DFT results

Within r²SCAN, Ru (space group P63/mmc, hexagonal) ((11-20) biaxial tension, equal in-plane strains, zero out-of-plane normal stress) (remark: past the first instability in r2SCAN) is found to have a lowest vibrational frequency of a small supercell biaxially strained by 8% (rigid translations removed, imaginary shown as negative) of -2.29 THz and a lowest vibrational frequency of a small supercell biaxially strained by 12% (rigid translations removed, imaginary shown as negative) of -4.06 THz. Within r²SCAN, IrAl3 (space group P63/mmc) (Na3As-type structure, in shear on (0001) along [-12-10], other stresses relaxed) (remark: past the first instability in r2SCAN) is found to have a lowest phonon frequency at 21% shear strain (small-supercell wavevectors, translational modes excluded, negative if imaginary) of 1.47 THz, a lowest phonon frequency at 24.5% shear strain (small-supercell wavevectors, translational modes excluded, negative if imaginary) of 1.12 THz and a lowest phonon frequency at 28% shear strain (small-supercell wavevectors, translational modes excluded, negative if imaginary) of -0.61 THz. Within r2SCAN+rVV10, WS2 (space group P63/mmc, hexagonal) (2H phase, sheared along [1-100] on (0001), remaining stresses zero) is found to have a lowest phonon frequency at 5.2% shear strain (small-supercell wavevectors, translational modes excluded, negative if imaginary) of 0.54 THz.